MS2 run on NaLiFe2As2 (P4mm) finished: N(E) within ~0.2 eV of E_F = 0.507 states/eV per atom
r2SCAN meta-GGA run on GaAl2N3 (P3m1), P3m1 order with 17% unlike pairs (remark: doubtful: it includes the strain energy of another functional's geometry) finished: configurational energy relative to the ordered P3m1 structure containing 33% unlike pairs = 0.186 meV per atom
vdW-DF-cx run on Ca2PH (P3m1) finished: calculated E_g (direct) = 1.724 eV
r2SCAN meta-GGA run on GaS, sheet, +2.4% biaxial strain in its plane finished: IP = 6.37 eV
PET-OMat-S (machine-learned potential) run on Ti3SnC4 (P-43m) finished: G_H = 41.42 GPa, E_VRH = 113.4 GPa, elastic constant C11 = 184.7 GPa, elastic constant C12 = 123.5 GPa, elastic constant C44 = 50.68 GPa
r2SCAN meta-GGA run on Sc3TiAl2O9 (P4/mmm) (remark: doubtful: it includes the strain energy of another functional's geometry) finished: enthalpy of formation = -3.15 eV atom⁻¹
r2SCAN meta-GGA run on TiVSi2 (Pmmm) (remark: without LO-TO splitting) finished: ω_max(Γ) = 443 1/cm
SCAN run on Cd3ZnTe2Se2 (Pm), -1.5% biaxial strain in the (001) plane finished: calculated E_g (direct) = 0.793 eV